We ran DFT (r2SCAN) on orthorhombic Al₂Au₃Cu₃ in Pmmm and found that its ρλ along the worst axis is 9.61 ×10⁻¹⁶ Ω m².